## Al2AsSb (space group P-4m2), +2.4% biaxial strain in the (001) plane, other dimensions held
rSCAN results
calculated direct gap E_g,dir: 0.992 eV

## PtAu3 (space group C2/m)
DFT (PBEsol) results
calculated bandgap energy: 0.00 eV

## Sr2CdAsSb (space group Cmc2_1), +1.5% biaxial strain in (010), no Poisson relaxation
DD-r2SCANH results
calculated bandgap energy: 1.09 eV

## Hf2Rh (space group I4/mcm)
revTPSS results
DOS near E_F (about ±0.2 eV): 1.215 states/eV per atom